rev-vdW-DF2 predicts that AlRh3 (I4/mmm, no. 139) has a calculated Eg of 0.00 eV.

HSE predicts that Ge3S2Se2Te2 (P3m1, no. 156) has a density of electronic states g(E) within roughly 0.2 eV on either side of the Fermi level of 0.442 states/eV per atom.

HSE gives KLi2F3 (Immm) (+1.6% biaxial strain in the (010) plane) a maximum distance from K to its first-shell neighbors of 3.529 angstrom and an ε⊥ (normal to the (010) plane) of -1.480 %.

HSE gives InRb2H5 (I4mm, no. 107) a V/N of 20.8 Å^3/atom.